According to hybrid DFT (HSE06), a vacancy on the Si site near the interface of SiO$_2$ and relaxed Si$_{0.5}$Ge$_{0.5}$ (001) (0.8 Å into the Si0.5Ge0.5 from interface 2, at a site bonded to 1 Ge + 2 O + 1 Si) (remark: one site in one model; the defect moves or rebonds away from this site; this method missed its lab check) has a 0/-1 trap level above the Si$_{0.5}$Ge$_{0.5}$ valence band edge of 0.28 eV, a distance below the Si$_{0.5}$Ge$_{0.5}$ CBM of the Fermi level at which charge states 0 and -1 have equal formation energy of 0.64 eV, an ε(0/-1) − E$_{VBM}$, a-SiO$_2$ of 4.54 eV, a thermodynamic transition level (0/-1), energy below the conduction band minimum of amorphous SiO$_2$ of 2.93 eV, a -1/-2 trap level above the Si$_{0.5}$Ge$_{0.5}$ valence band edge of 0.63 eV and a distance below the Si$_{0.5}$Ge$_{0.5}$ CBM of the Fermi level at which charge states -1 and -2 have equal formation energy of 0.30 eV.